## TiSnS3Se, neutral S vacancy (site 4 of 6) in a sheet, 36-atom cell, from the pure elements
GAM results
remark: doubtful: it includes the strain energy of another functional's geometry
energy of formation: 0.49 eV

## SrScAs (I4/mmm, #139)
vdW-DF3-opt2 results
density of states within about 0.4 eV of the Fermi energy: 1.094 states/eV per atom

## Cs<sub>2</sub>IBr<sub>3</sub>F<sub>2</sub> (I4mm, #107)
LDA results
atomic volume: 31.7 Å³/atom

## (1 0 0) VNi<sub>5</sub> surface (Cmmm, #65), 7.0-Å-thick slab
r²SCAN+rVV10 results
E<sub>surf</sub>: 3.07 J/m^2

## Cu4Al (P-3m1), (10-10) surface, 9.1 Å film
HSE12s results
remark: doubtful: it includes the strain energy of another functional's geometry
E<sub>surf</sub>: 1.14 J/m^2

## ordered GaP<sub>0.5</sub>As<sub>0.5</sub> (P-1, #2)
PBEsol results
density of states within about 0.4 eV of the Fermi energy: 0.384 states/eV per atom

## La2AgGa10 (C2/m)
HSE06 results
density of states within about 0.4 eV of the Fermi energy: 0.235 states/eV per atom

## KO3I (P21/m), (010) surface, 6.4 Å film
HSE06@PBE results
valence band maximum below the vacuum level: 7.69 eV